Calculated properties

1. AuCs$_2$F in No. 63: PBEsol energy of formation -1.4 eV/atom